Calculations on interstitial O$_2$ in a-InGaZnO$_4$ (cooling rate 270 K/ps) (in the configuration beside a void that for defect charge 0 is triplet-state O$_2$, one oxygen atom having a 2.57 Å bond to indium and the other no bond to a metal) with r2SCAN (remark: a learned potential made the glass; not checked against measurements, and a related check on crystals missed; one site in one model) yield an E$_{CBM}$ - E(0/2-) of 0.35 eV, an E$_{CBM}$ - E(0/-) of 0.53 eV and an E$_{CBM}$ - E(-/2-) of 0.18 eV.